Computed values

PBEsol predicts that monoclinic Cu₂ZrTe₃ (C2/m, No. 12) has an atomic volume of 24.1 Å^3/atom. PBEsol gives orthorhombic BaAg₂VS₄ (I222, No. 23) an atomic volume of 22.5 Å^3/atom. r2SCAN gives Hf4CoP (P4/mcc) an atomic volume of 17.8 Å^3/atom. PET-OMat-S (machine-learned potential) gives tetragonal NbV₄Fe₅ (P4/mmm, No. 123) an atomic volume of 12.3 Å^3/atom.